We ran r²SCAN on the (10-11) surface of 3R-CaSi2 (R-3m) (6.5 Å film) (remark: doubtful: it includes the strain energy of another functional's geometry) and found that its surface formation energy is 1.0 J/m2.
When the (110) CoFe2Ni surface (P4/mmm) (8.1 Å slab) is calculated with MACE-MPA-0 (machine-learned potential), the surface formation energy is 2.2 J/m2.